Computed values

B3LYP-D4/C-PCM run on transition state in the aqueous cleavage of the Si-O bond of Si(C(CH3)3)(CH3)2-OSiH3 (a cluster model of a silylated oxide or low-k film) by acid hydrolysis with H3O⁺, 3 further explicit waters, etchant at 1 mol/L, direct path with no adduct; at this point: Si-O forms, Si-O breaks and H transfer finished: interatomic distance r(Si-O) for the bond to the departing group = 1.904 Å, modulus of the imaginary frequency ωi = 102 1/cm, silicon–oxygen separation along the forming bond = 2.317 Å, entering group–reaction centre–leaving group angle = 168 degrees
r2SCAN+rVV10 run on amorphous Si3N4 substrate covered with NH2 at 4.3 per nm² and NH at 4.3 per nm², etch step (*N)2(*NH)Si(NH2) + HCl(g) → (*N)2SiCl(NH2)···*NH2 (HCl adding across the Si-N back bond (to *NH)), at the Si starting from N at 1.71, 1.71, 1.81 and 1.85 Å, 1.16 nm² surface cell (remark: one patch of a glass that a learned potential made; one site of one small amorphous model; the surface is metastable, as it has a lower form) finished: computed HOMO–LUMO gap of the thin slab before the step, including surface states = 3.74 eV
r2SCAN+rVV10 on rescaled r2SCAN geometries run on Al3Ru2 (space group I4/mmm, No. 139), one He atom captured by the Ru monovacancy (remark: not checked against measurements) finished: log10 of the vacancy concentration per host atom required to trap 50% of the He at 100 °C = -38.5, log10 of the vacancy concentration per host atom required to trap 50% of the He at 400 °C = -21.6, log10 of the vacancy concentration per host atom required to trap 50% of the He at 800 °C = -13.7
r2SCAN+rVV10 run on isolated slab with 6 metal-atom layers built from bulk ferroelectric Pca21 ZrO2 in the (100) orientation, magnesium substituted for zirconium in the second cation layer, 1 Mg and 1 oxygen vacancy per 51 Å² (1×2) cell, bare surfaces, polar axis along c (remark: not checked against measurements) finished: average effective coordination number of Mg = 4.8, avg. bond length (Mg) = 2.002 Å, mean net atomic charge of Mg from Bader analysis = 1.68 e, distance from the O vacancy to the nearest Mg atom = 2.20 Å, average change in bond vectors far from the dopants = 0.06 Å
HSE06 on r2SCAN geometries run on amorphous In-Ga-Zn oxide (In:Ga:Zn = 3:1:2), O atom (bonded to 1 In and 2 Ga; 3.45 Å from the defect) at interstitial H (charge -1; as a hydroxyl; nearest metals Ga at 2.3 Å, In at 2.6 Å, In at 2.8 Å, In at 2.8 Å and Ga at 3.0 Å) (remark: such values missed their lab check; a learned potential made the glass; it may ionize in a larger cell; metals trap two of the electrons, and in HSE06 such forms are almost never as stable as charge +1) finished: ¹⁷O quadrupole coupling constant (C_Q) = 5.42 MHz
r²SCAN run on InGaZnO4 (R3m) with Br on 1.56% of the O sites (7.7×10²⁰ cm⁻³), crystal with Ga and Zn in separate layers, periodic array of neutral dopants, site beside 1 Ga and 3 Zn, at the undoped r2SCAN lattice, no spin-orbit coupling (remark: the same calculation in HSE06 missed its lab check) finished: computed energy gap change due to doping, between the band edges of host character = 0.072 eV
LC-ωPBE-D3(BJ)/SMD//B3LYP-D4 run on Si–O bond cleavage in Si(OH)F2-OSiH3 (a cluster model of SiO2) by OH⁻ in aqueous solution, 1 extra explicit H2O, 1 M etchant, associative mechanism (remark: this method missed its lab check; with so few waters the barrier may be far off) finished: ΔG‡ at 25 °C (maximum rise in G from the reactants or any prior minimum) = 68.5 kJ/mol, log10 of the pseudo-first-order Eyring rate constant per bond in s⁻¹ at 25 °C and 1 mol/L etchant = 0.8
RPBE run on MoSi2 (space group P6222), C40 structure, in shear on (0001) along [-12-10], other stresses relaxed (remark: treated as a metal, though r2SCAN gives it a small gap) finished: true shear stress at a shear strain of 19.2% = 22.8 GPa, true shear stress at a shear strain of 20.1% = 23.2 GPa, true shear stress at a shear strain of 21% = 23.0 GPa, true shear stress at a shear strain of 21.4% = 21.2 GPa, true shear stress at a shear strain of 21.9% = 14.2 GPa, true shear stress at a shear strain of 22.8% = 11.9 GPa
LAK on r2SCAN geometries run on amorphous InGaZnO4 with a low mass density of 5.24 g cm⁻³, O atom (bonded to 2 In, 1 Ga and 1 Zn; 2.78 Å from the defect) at an O vacancy holding one H (charge -1; as H on metal; the missing O was bonded to 1 In, 1 Ga and 1 Zn; nearest metals Ga at 1.5 Å, Zn at 1.7 Å, In at 2.3 Å, Zn at 3.0 Å and Zn at 3.3 Å) (remark: such values missed their lab check; a learned potential made the glass; it may ionize in a larger cell; metals trap two of the electrons, and in HSE06 such forms are almost never as stable as charge +1) finished: ¹⁷O quadrupole coupling constant (C_Q) = 3.38 MHz
HSE06 ΔSCF on r2SCAN+rVV10 geometries run on fluorinated (001)-oriented m-HfO2 slab with 7.6 bridge-bonded F atoms per nm², F atom (bonded to Cl; F-Cl 1.66 Å) of intact adsorbed ClF3, adsorption density 0.95 nm⁻² (remark: its lab check passed, but had no case like this; one of several forms of this termination; the surface is metastable, as it has a lower form; at best metastable, as a reacted form is lower; less sure, as electrons probably drifted into a level that the hole pulls down) finished: BE(F 1s) relative to E_vac of the surface prior to adsorption (single-line experimental calibration) = 692.91 eV
PBEsol ΔSCF on r2SCAN+rVV10 geometries run on bare Ru(0001), O atom (bonded to C and Hf) of intact adsorbed Hf(OEt)4, coverage 0.63 per nm² (remark: its lab check passed, but had no case like this) finished: BE(O 1s) relative to the Fermi edge with single-line experimental calibration = 531.23 eV
ωB97M-V//ωB97X-D3(BJ) run on gas-phase dissociation Co(SiH3)(CO)2⁺ (rearranged) → Co(SiH3)(CO)⁺ (rearranged) + CO (remark: not checked against measurements; spin-contaminated) finished: 0 K dissociation energy = 1.28 eV
r²SCAN run on amorphous In-Zn-O with In:Zn = 5:1, O atom (bonded to 3 In and 1 Zn at 2.02 to 2.32 Å), defect-free, melt-quenched sample 5 (remark: such values missed their lab check; a learned potential made the glass) finished: ¹⁷O quadrupole coupling constant (C_Q) = -1.77 MHz, electric-field-gradient (EFG) asymmetry η = 0.63
HSE run on amorphous Al2O3 on amorphous InGaZnO4, Ga atom (bonded to 5 O at 1.85 to 2.03 Å; 3.6 Å from the defect's centre; 2.3 Å into the amorphous InGaZnO4 from the interface) at Sn on Ga's site with added H (charge +2; 1.1 Å into the amorphous InGaZnO4 from the interface) in a stack (remark: one small model of the interface; includes a wider rearrangement of the stack) finished: q_IAO(Ga) in the ground state = 0.99 e
RPBE on rescaled r2SCAN geometries run on molybdenum phosphide (space group P-6m2, No. 187), freestanding (0001) thin film (t = 1.11 nm), 7 atomic layers, Mo-terminated on both sides, ordered Cl adlayer of 5.5 atoms/nm² on the top surface finished: DOS at EF per conductor atom = 0.977 states/(eV atom)
r2SCAN on HSE06 geometries run on beta-gallia (space group C2/m, No. 12), complex formed by lithium replacing gallium and indium replacing gallium, charge -1, spin 1/2, on the Ga site with 4 O at a mean 1.84 Å and the Ga site with 6 O at a mean 2.00 Å, about C1 symmetry, nucleus: O with 1 Ga at 1.98 Å, 1 Li at 2.00 Å and 1 In at 2.17 Å, with the most spin finished: ¹⁷O quadrupole coupling constant = -12.3 MHz, integrated spin magnetization in the atom's Voronoi volume = 0.795 electrons